First-principles data

low-density amorphous InGaZnO4 (5.24 g/cm³), Zn atom (bonded to 4 O at 1.92 to 2.07 Å), quenched structure 5, no defects; LAK on r2SCAN geometries (remark: such values missed their lab check; a learned potential made the glass); ⁶⁷Zn quadrupolar coupling constant C_Q: -15.9 MHz